Calculated properties

[DD-PBE0 on r2SCAN+rVV10 geometries] perovskite BaTiO3 with 2 Er for Ti and 1 O vacancy in 8 formula units, lowest arrangement found, stress-free, space group P1 (remark: not checked against measurements; 4f levels left out): calculated E_gap = 4.4 eV
[RPBE on r2SCAN geometries] molybdenum mononitride in Pnma, #62, vacancy-mediated migration of Zr, on the Mo site, paired with a V_Mo, axes b < c < a (remark: the same calculation in r2SCAN missed its lab check; the perfect host can distort, which makes this less sure; a structure wasn't relaxed in its final electronic state): Q at fixed vacancy concentration = 2.57 eV